Task: estimate the DFT-LDA result for the (010) surface of TaNbAsP in Imm2 (5.1 Å film) (remark: doubtful: it includes the strain energy of another functional's geometry).
Answer: specific surface energy 2.96 J/m²

Task: estimate the DFT (PBE) result for a sheet of Sn2SeS3.
Answer: ionisation energy 6.52 eV